Calculations on a 2D slab of alpha-GeSe [Pnma] (1 monolayer) with DFT (LDA) (remark: doubtful) yield a hole effective mass m_h* harmonically averaged over directions of 0.205 m₀.
With DFT (PBEsol), we obtain for a Cd_Sc center in Pd₆TaSc [P4/mmm] (substituted fraction x = 1/4) a substitution energy E_sub of 1.46 eV.
With DFT (PBEsol), we obtain for a neutral S vacancy in In2SiS [R3m] (28-atom cell) an average DOS within approximately ±0.4 eV of the Fermi level of 0.291 states/eV per atom.
Calculations on GaSc₂N₃ [P-3m1] (-0.5% biaxial strain in the (0001) plane ({111} of the parent cubic lattice)) with WC yield a calculated largest gap near E_F of 0.726 eV and a calculated HOMO-LUMO energy gap ΔE_HL of 0.726 eV.
With RPBE, we obtain for a (111) slab of L12 AlPt₃ (6.7 Å thick film) (remark: doubtful: it includes the strain energy of another functional's geometry) a specific surface energy of 1.36 J/m².
Calculations on a P_Se center in TaWS₃Se [P3m1] (substituted fraction x = 1/4) with SevenNet-l3i5 (machine-learned potential) (remark: doubtful: it includes the strain energy of another functional's geometry) yield a substitution energy E_sub of 0.44 eV.
With PET-OMAD-S (machine-learned potential), we obtain for a (100) slab of Ga₂In₂K [I4/mmm] (9.2 Å thick film) a specific surface energy of 0.49 J/m².
Calculations on Al₂InYO₆ [Imm2] with WC (remark: doubtful: it includes the strain energy of another functional's geometry) yield an alloy formation enthalpy from the Imma parent compounds YAlO₃ and InAlO₃ of 12.52 meV per atom.
With DFT (LDA), we obtain for a Ni_Ag center (next to 12 Ag) in Ag₇Li [Fm-3m] (substituted fraction x = 1/28) a lattice parameter a of 7.925 Å, a mean dopant–neighbour distance over the 12 closest atoms of 2.755 Å and an atomic volume change ΔΩ/Ω_0 of -1.426 %.
Calculations on a Va_Ir⁰ center (site 2 of 2) in a sheet of NbIr₂BiS₈ (36-atom simulation cell) with PBE0 yield an electron affinity χ of 5.11 eV.
Calculations on a N_C center in ZnSiCS [R3m] (substituted fraction x = 1/7) with DFT (PBE) yield an average DOS within approximately ±0.4 eV of the Fermi level of 0.189 states/eV per atom.
Calculations on a (111) slab of vacancy-ordered double perovskite WCs₂Cl₆ (18.3 Å thick film) with DFT (r2SCAN) yield a WF of 3.94 eV.